Computed values

At the HSE06 hybrid DFT level, hexagonal BeKAs (P63/mmc) shows a computed Eg (direct) of 1.83 eV. At the r2SCAN meta-GGA level, rhombohedral LaYB6F24 (R-3) shows a calculated density of 2.65 g/cm^3, a ΔE vs. competing phases of 29 meV/atom and an atomization energy per atom of 5.45 eV per atom. At the r2SCAN meta-GGA level, orthorhombic NiGe (Pnma) shows an incompressibility of 149 GPa. At the r²SCAN with the coupling to phonons level, orthorhombic RuV2Si (Pma2) (spin-orbit: if heavy) shows a Sommerfeld coefficient γ (r2SCAN, SOC-corrected where applicable) of 7.74 mJ/(mol K²). At the ensemble Monte Carlo (on r²SCAN's valleys corrected by HSE06, with an input set by hand) level, LiBeP (F-43m) (bands: hse06, direction: fastest, kelvin: 300, field: 100, length: 50, screening: 0.054, deformation: 0.71) (remark: with an input chosen by hand) shows a mean electron velocity over the first 50 nm of travel (E = 100 kV/cm) of 1.65 10⁷ cm/s and a Monte Carlo electron mobility along the field of 780 cm²/Vs. At the r2SCAN meta-GGA level, LiInTi2O6 (R32) shows a total magnetic moment per atom of 0.00 Bohr magnetons per atom. At the r2SCAN meta-GGA level, a hexagonal Au2Ag3K(30-31) slab (P6/mmm) shows a WF of 3.59 eV. At the Boltzmann equation in PET-MAD, on a structure that the potential relaxed and DFT didn't level, trigonal WZnN2 (P3m1) (temperature: 300) shows a ratio of coherences' conductivity κC to total lattice thermal conductivity at 300 K (Boltzmann equation, machine-learned force field) of 0.39 %, a 4ph share of the total scattering rate of heat-carrying phonons at 300 K (phonon BTE with an ML potential) of 6.5 %, a phonon mean free path at 50% cumulative lattice thermal conductivity at 300 K (BTE, machine-learning potential) of 49.0 nm, a κL along a at 300 K (MLIP, BTE) of 36.75 W/(m K), a lattice contribution to the thermal conductivity along b at 300 K (Boltzmann transport, ML interatomic potential) of 36.75 W/(m K) and a MLIP-based BTE lattice thermal conductivity along c at 300 K of 9.99 W/(m K). According to r2SCAN meta-GGA, orthorhombic TaGdO3 (Amm2) has a formation enthalpy of -3.23 eV per atom. At the HSE06 hybrid DFT level, tetragonal YCa3O4 (I4/mmm) shows a formation enthalpy of -2.92 eV per atom. At the r2SCAN meta-GGA level, cubic GaRhV6 (Pm-3) shows a calculated density of 7.43 g/cm^3, a ΔE vs. competing phases of 15 meV/atom, an atomization energy per atom of 4.84 eV per atom and a D(EF) of 0.99 per eV per atom. At the r2SCAN meta-GGA level, triclinic CoNi3O7 (P-1) shows a V/N of 8.8 Å³/atom.